HSE06-D3(BJ)//r²SCAN+rVV10 gives the reaction Al* + 3 F* + 2 Al(CH3)3(g) → Al vacancy + 3 AlF(CH3)2(g) at a top Al atom (originally bonded to 3 F and 3 O) on fluorinated α-Al₂O₃(0001) with 10.2×10¹⁴ F/cm² (in a rebuilt form of the surface, 1.37 nm² cell) (remark: r2SCAN+rVV10 missed its lab check on which materials etch; the starting site has a lower form; the surface has many rebuilt forms, and lower ones may exist) an overall reaction energy per atom removed of 4.00 eV.

HSE06-D3(BJ)//r²SCAN+rVV10 gives the etch reaction ZnF2(s) + 2 C2H6(g) → Zn(C2H5)2(g) + 2 HF(g) of bulk crystalline ZnF₂ (P42/mnm) (remark: only r2SCAN+rVV10 has a lab check's verdict) an overall reaction energy per atom removed of 4.45 eV.

rev-vdW-DF2//r²SCAN+rVV10 predicts that the reaction Pb* + 2 F* + CH3OH(g) → Pb vacancy + PbF(OCH3)(g) + HF(g) at a top Pb atom (originally bonded to 7 F) on beta-PbF₂ (111) (1.35 nm² cell) (remark: r2SCAN+rVV10 missed its lab check on which materials etch; the vacancy's form may be peculiar to r2SCAN+rVV10) has an overall reaction energy per atom removed of 3.71 eV.

HSE06-D3(BJ)//r²SCAN+rVV10 predicts that the reaction La* + 3 HCOOH(g) → La vacancy holding 3 H + La(HCOO)3(g) at a top La atom (originally bonded to 6 O) on pristine (0001) facet of h-La₂O₃ (1.20 nm² cell) (remark: r2SCAN+rVV10 missed its lab check on which materials etch) has an overall reaction energy per atom removed of -1.19 eV.

rev-vdW-DF2//r²SCAN+rVV10 gives the etch reaction MgO(s) + 2 Hacac(g) → Mg(acac)2(g) + H2O(g) of bulk crystalline MgO (Fm-3m) (remark: only r2SCAN+rVV10 has a lab check's verdict) an overall reaction energy per atom removed of 0.23 eV.

HSE06-D3(BJ)//r²SCAN+rVV10 predicts that the reaction Hf* + 4 F* + Hacac(g) → Hf vacancy + HfF3(acac)(g) + HF(g) at a top Hf atom (originally bonded to already come out onto the surface, 6.3 Å from its site, and has 6 F) on F-terminated m-HfO₂(1̄11) (18.3 F nm⁻²) (in a rebuilt form of the surface, 1.31 nm² cell) (remark: r2SCAN+rVV10 missed its lab check on which materials etch; the surface has many rebuilt forms, and lower ones may exist; the surface is metastable, as it has a lower form) has an overall reaction energy per atom removed of 2.35 eV.

ωB97M-V//r²SCAN+rVV10 predicts that the reaction Y* + 3 F* + 2 Hacac(g) → Y vacancy + YF(acac)2(g) + 2 HF(g) at a top Y atom (originally bonded to 8 F) on (010) facet of YF₃ (1.66 nm² cell) (remark: r2SCAN+rVV10 missed its lab check on which materials etch) has an overall reaction energy per atom removed of 5.30 eV.

r²SCAN+rVV10 gives the reaction Hf* + 4 F* + 3 SiH4(g) → Hf vacancy + HfH3F(g) + 3 SiH3F(g) at a top Hf atom (originally bonded to 6 F) on amorphous HfF₄ (1.39 nm² cell) (remark: this method missed its lab check on which materials etch; one site of one small amorphous model) an overall reaction energy per atom removed of 6.52 eV.

rev-vdW-DF2//r²SCAN+rVV10 gives the reaction Hf* + 4 F* + 2 HBr(g) → Hf vacancy + HfF2Br2(g) + 2 HF(g) at a top Hf atom (originally bonded to already come out onto the surface, 6.3 Å from its site, and has 6 F) on F-terminated m-HfO₂(1̄11) (18.3 F nm⁻²) (in a rebuilt form of the surface, 1.31 nm² cell) (remark: r2SCAN+rVV10 missed its lab check on which materials etch; the surface has many rebuilt forms, and lower ones may exist; the surface is metastable, as it has a lower form) an overall reaction energy per atom removed of 2.69 eV.

RPBE//r²SCAN+rVV10 predicts that the reaction In* + 3 F* + SiBr4(g) → In vacancy + InF2Br(g) + SiFBr3(g) at a top In atom (originally bonded to 3 O and 3 F) on fluorinated bixbyite In₂O₃(111) with 3.4 F/nm² (1.78 nm² cell) (remark: r2SCAN+rVV10 missed its lab check on which materials etch) has an overall reaction energy per atom removed of 2.59 eV.

r²SCAN+rVV10 gives the reaction Sn* + 4 F* + 3 CH3SH(g) → Sn vacancy + SnF(SCH3)3(g) + 3 HF(g) at a top Sn atom (originally bonded to 6 F) on (001) facet of SnF₄ (1.65 nm² cell) (remark: this method missed its lab check on which materials etch) an overall reaction energy per atom removed of 3.99 eV.

ωB97M-V//r²SCAN+rVV10 gives the etch reaction HfF4(s) + 2 HI(g) → HfF2I2(g) + 2 HF(g) of bulk crystalline HfF₄ (C2/c) (remark: only r2SCAN+rVV10 has a lab check's verdict) an overall reaction energy per atom removed of 3.43 eV.

rev-vdW-DF2//r²SCAN+rVV10 gives the reaction Sn* + 4 F* + 3 H2(g) → Sn vacancy + SnH3F(g) + 3 HF(g) at a top Sn atom (originally bonded to 5 O and 1 F) on fluorinated (110) surface of rutile SnO₂ bearing 9.3 F atoms per nm² (1.29 nm² cell) (remark: r2SCAN+rVV10 missed its lab check on which materials etch; sensitive to the slab's thickness) an overall reaction energy per atom removed of 5.64 eV.

HSE06-D3(BJ)//r²SCAN+rVV10 gives the reaction Mn* + 2 Cl* + Hacac(g) → Mn vacancy + MnCl(acac)(g) + HCl(g) at a top Mn atom (originally bonded to 5 Cl) on (101̄4) facet of MnCl₂ (1.58 nm² cell) (remark: r2SCAN+rVV10 missed its lab check on which materials etch) an overall reaction energy per atom removed of 2.88 eV.

ωB97M-V//r²SCAN+rVV10 predicts that the reaction Zn* + 2 Cl* + 2 CO(g) → Zn vacancy + ZnCl2(CO)2(g) at a top Zn atom (originally bonded to 4 Cl) on delta-ZnCl₂ (100) (1.82 nm² cell) (remark: not checked against measurements) has an overall reaction energy per atom removed of 2.25 eV.

r²SCAN+rVV10 predicts that the reaction Ca* + 2 F* + Al(CH3)3(g) → Ca vacancy + CaF(CH3)(g) + AlF(CH3)2(g) at a top Ca atom (originally bonded to 7 F) on (111) facet of CaF₂ (1.52 nm² cell) (remark: this method missed its lab check on which materials etch) has an overall reaction energy per atom removed of 7.16 eV.

r²SCAN+rVV10 gives the reaction Ni* + 2 Cl* + 2 HBr(g) → Ni vacancy + NiBr2(g) + 2 HCl(g) at a top Ni atom (originally bonded to 5 Cl) on (101̄4) facet of NiCl₂ (1.44 nm² cell) (remark: this method missed its lab check on which materials etch) an overall reaction energy per atom removed of 3.11 eV.

rev-vdW-DF2//r²SCAN+rVV10 predicts that the etch reaction 1/2 Y2O3(s) + 3 HCl(g) + CO(g) → YCl3(CO)(g) + 1.5 H2O(g) of bulk crystalline Y₂O₃ (Ia-3) (remark: only r2SCAN+rVV10 has a lab check's verdict) has an overall reaction energy per atom removed of 0.53 eV.

HSE06-D3(BJ)//r²SCAN+rVV10 predicts that the reaction Al* + 3 F* + 2 Hhfac(g) → Al vacancy + AlF(hfac)2(g) + 2 HF(g) at a top Al atom (originally bonded to 5 F) on α-AlF3(11-20) (1.39 nm² cell) (remark: r2SCAN+rVV10 missed its lab check on which materials etch) has an overall reaction energy per atom removed of 2.87 eV.

HSE06-D3(BJ)//r²SCAN+rVV10 gives the reaction La* + 3 F* + 3 Hhfac(g) → La vacancy + La(hfac)3(g) + 3 HF(g) at a top La atom (originally bonded to 9 F) on (0001) facet of LaF₃ (1.33 nm² cell) (remark: r2SCAN+rVV10 missed its lab check on which materials etch) an overall reaction energy per atom removed of 4.55 eV.

HSE06-D3(BJ)//r²SCAN+rVV10 gives the reaction Co* + 2 Cl* + Hacac(g) → Co vacancy + CoCl(acac)(g) + HCl(g) at a top Co atom (originally bonded to 5 Cl) on (101̄4) facet of CoCl₂ (1.49 nm² cell) (remark: r2SCAN+rVV10 missed its lab check on which materials etch) an overall reaction energy per atom removed of 2.72 eV.

HSE06-D3(BJ)//r²SCAN+rVV10 gives the etch reaction MgF2(s) + NH3(g) → MgF2(NH3)(g) of bulk crystalline MgF₂ (P42/mnm) (remark: only r2SCAN+rVV10 has a lab check's verdict) an overall reaction energy per atom removed of 2.99 eV.

RPBE//r²SCAN+rVV10 gives the reaction Zr* + 4 F* + C2H6(g) → Zr vacancy + ZrF3(C2H5)(g) + HF(g) at a top Zr atom (originally bonded to 6 F) on beta-ZrF₄ (100) (1.54 nm² cell) (remark: r2SCAN+rVV10 missed its lab check on which materials etch) an overall reaction energy per atom removed of 3.07 eV.

r²SCAN+rVV10 gives the reaction Ni* + 2 F* + 2 Al(CH3)3(g) → Ni vacancy + Ni(CH3)2(g) + 2 AlF(CH3)2(g) at a top Ni atom (originally bonded to 5 F) on (110) facet of NiF₂ (1.20 nm² cell) (remark: this method missed its lab check on which materials etch; another spin state is close in energy) an overall reaction energy per atom removed of 3.80 eV.